When a Sc atom occupying a Zr lattice site in Mg2ZrPt3 (P4/mmm) (substituted fraction x = 1/4) is calculated with MACE-MPA-0 (machine-learned potential), the substitution energy is -0.51 eV.

When a Zr atom occupying an In lattice site (4-fold site) in In3AlSe6 (Cm) (substituted fraction x = 1/12) is calculated with HSE06+D3(BJ) (remark: doubtful: it includes the strain energy of another functional's geometry), the substitution energy is -2.06 eV.

We ran DFT (LDA) on a Ta atom occupying a Nb lattice site (site 1 of 3) in Nb2SSe3 (P-6m2) (substituted fraction x = 1/12) (remark: doubtful: it includes the strain energy of another functional's geometry) and found that its substitution energy is 0.10 eV.

When P substituting for Te in Cd3HgSe2Te2 (Amm2) (1 in 8) is calculated with DFT (LDA) (remark: doubtful: it includes the strain energy of another functional's geometry), the substitution energy is 1.33 eV.

We ran DFT (LDA) on a Co atom occupying a Mo lattice site in gamma-molybdenum monocarbide (substituted fraction x = 1/18) (remark: doubtful: it includes the strain energy of another functional's geometry) and found that its substitution energy is 2.40 eV.

We ran DFT-PBEsol on a Si atom occupying an As lattice site (next to 1 As) in InAlAs2 (Amm2) (substituted fraction x = 1/18) and found that its substitution energy is 0.24 eV.

When a Cd atom occupying a Ge lattice site (next to 6 Pd and 3 Ti) in TiPdGe (P-62m) (substituted fraction x = 1/9) is calculated with PET-OMAD-S (machine-learned potential), the substitution energy is 1.69 eV.

We ran DFT-HSE06 on a Mo atom occupying a W lattice site in epsilon-Fe2N-type ditungsten carbide (substituted fraction x = 1/18) and found that its substitution energy is -0.24 eV.